crystal, case, functional, remark, "core-level C 1s binding energy (from the vacuum level of the adsorbate-free surface, calibrated to one measured line) [eV]"
"SiO2(101) (α-cristobalite, single SiOH: 4.9 nm⁻²)", "C atom (in C9H21HfO3; bonded to H, O and 2 C; one of 3 alike) of the adsorbed product of the step O-H* + Hf(OiPr)4 → O-Hf(OiPr)3* + iPrOH, coverage 0.61 per nm²", PBEsol ΔSCF on r2SCAN+rVV10 geometries, "its lab check passed, but had no case like this; the product may have lower forms", 291.90